First-principles data

Crystal; System; Functional; Remark; ¹⁷O quadrupolar coupling constant C_Q [MHz]
low-density amorphous structure of InGaZnO4 at 5.24 grams per cubic centimetre; "O atom (bonded to 1 Ga and 2 Zn; 3.61 Å from the defect) at an O vacancy holding two H (charge +2; as one H on metal and a hydroxyl; the missing O was bonded to 1 In, 1 Ga and 1 Zn; nearest metals Ga at 1.6 Å, Zn at 2.0 Å, Zn at 3.0 Å, In at 3.0 Å and In at 3.6 Å)"; LAK on r²SCAN geometries; "such values missed their lab check; a learned potential made the glass; the sign means little, as η is near 1"; 4.27